| Compound | System | Theory | Result |
|---|---|---|---|
| atomic Al adsorbed on Al/Ni-terminated NiAl(110) precovered with 3.2 I per nm² | 0.94 nm² cell | rev-vdW-DF2 | shortest bond from adsorbate Al to surface Ni 2.37 Å; shortest bond from adsorbate Al to surface Al 2.84 Å |
| Al adatom on Ni(111) | - | rev-vdW-DF2 | shortest bond from adsorbate Al to surface Ni 2.34 Å |